crystal, symmetry, functional, mean density of states in a window of roughly ±0.4 eV centred on EF [states/eV per atom]
monoclinic Nb2CN, Pm, GGA-PBEsol, 0.419